Compound  Space group  Theory  Density of electronic states at ε_F [per eV per atom]
Rh6CaSe8  #148  r²SCAN  0.56
Cu2Y3Si3  #63  r²SCAN  0.57
Ba4SnGe  C2/c  r²SCAN  0.35
CuMnYGe2  #119  r²SCAN  0.42
Au6CuCa3Ge4  #44  r²SCAN  0.32
NpTe2  #129  r²SCAN+rVV10  0.20
AlPtLa2  #38  r²SCAN  1.01
Y2InGe2  Cmmm  r²SCAN  0.36
AuSc2YC  #123  r²SCAN  0.57
PtFe2W  #123  r²SCAN  0.63
HgNd  #221  r²SCAN  1.10
LaBiSb  Cmcm  r²SCAN+rVV10  0.44
Y4ScSe4  I4/m  r²SCAN  0.57
Ca5Ge5Si2  #12  r²SCAN  0.39
In5CuCa6  #65  r²SCAN  0.53
Ga4InAu  #12  r²SCAN  0.38